First-principles data

[DFT-r2SCAN] Hf3CoPd2Zn3 [P-62m]: interband ε2 (3 eV) = 19, interband ε2 (5 eV) = 9.3
[DFT-r2SCAN] orthorhombic Mg6Ir11B6 [Pmmm]: interband ε2 (3 eV) = 11, interband ε2 (5 eV) = 8.6
[DFT-r2SCAN] tetragonal SrIrZnGa2 [P4/mmm]: interband ε2 (0.5 eV) = 3.9, interband ε2 (0.75 eV) = 4.7, interband ε2 (1 eV) = 6.1, interband ε2 (1.25 eV) = 7.0, interband ε2 (1.5 eV) = 8.2, interband ε2 (2 eV) = 10
[DFT-r2SCAN] tetragonal La2Pd3InGe4 [P-4m2]: interband ε2 (0.5 eV) = 65, interband ε2 (0.75 eV) = 27, interband ε2 (1 eV) = 21, interband ε2 (1.25 eV) = 18, interband ε2 (1.5 eV) = 17, interband ε2 (2 eV) = 18
[r2SCAN+rVV10] orthorhombic InSn2Te3 [Immm]: interband ε2 (3 eV) = 18, interband ε2 (5 eV) = 3.1
[r2SCAN+rVV10] rhombohedral La2AsSe [R-3m]: interband ε2 (0.5 eV) = 1.5, interband ε2 (0.75 eV) = 0.67, interband ε2 (1 eV) = 0.28, interband ε2 (1.25 eV) = 0.18, interband ε2 (1.5 eV) = 0.22, interband ε2 (2 eV) = 1.0
[DFT-r2SCAN] Mg3Ag2Zn9 [Immm]: interband ε2 (3 eV) = 9.7, interband ε2 (5 eV) = 2.0
[DFT-r2SCAN] orthorhombic CuP [Cmcm]: interband ε2 (0.5 eV) = 24, interband ε2 (0.75 eV) = 13, interband ε2 (1 eV) = 7.8, interband ε2 (1.25 eV) = 4.9, interband ε2 (1.5 eV) = 4.3, interband ε2 (2 eV) = 8.0